Formula & Space group & System & Method & Result \\
\hline
V$_2$Te$_3$ & R$\bar{3}$, No. 148 & - & GGA-PBE & a 6.847 Å; unit-cell parameter c 18.47 Å; crystallographic density D$_x$ 6.441 g cm⁻³; nearest-neighbor distance averaged over all atoms 2.752 Å; mean bond length at the V site for 6-fold coordination 2.761 Å \\
Rh3Te4 & C2/m & (110) surface, 7.6 Å film & GGA-PBEsol & density of states within about 0.2 eV of the Fermi energy 0.605 states/eV per atom \\
α-Li$_3$N & - & point defect Li$_{\mathrm{i}}^{0}$, 32-atom cell & GGA-PBEsol & maximum atomic displacement in the host lattice 0.447 Å \\
MgCd$_3$ZnTe$_5$ & R3m, No. 160 & (11$\bar{2}$0) surface, 9.0 Å film & PBEsol+D3(BJ) & calculated direct gap E$_g$,dir 1.870 eV \\
SrF$_2$ & - & (110) surface slab, about 8 Å thick & HSE06@PBE & conduction band minimum below the vacuum level 0.82 eV \\
tetragonal SiS2 & I-42d & (110) surface, 12.0 Å film & GGA-PBE & conduction band minimum below the vacuum level 4.31 eV \\
AlN & - & (110) surface slab, about 11 Å thick, with Ga for the outermost Al & GGA-PBE & conduction band minimum below the vacuum level 3.60 eV \\
Nb2W3Mo2 & R3m & neutral W vacancy (next to 4 Mo, 4 Nb and 6 W), 28-atom cell & GGA-PBEsol & mean outward relaxation of the nearest neighbours around the defect -0.023 Å; maximum atomic displacement in the host lattice 0.092 Å \\